compound; space group; theory; result
KRhSe2; P-3m1; OFR2; computed smallest direct gap 1.118 eV
Mg2Al2S2Se3; P-3m1; vdW-DF-C09; volume 22.0 Å³/atom
InAl2GaAs2Sb2; Pm; PET-OMAD-S (machine-learned potential); volume 27.1 Å³/atom
BaLaIn2; P4/mmm; DFT-HSE06; lowest optical phonon at the zone centre (negative if imaginary) 63.53 cm⁻¹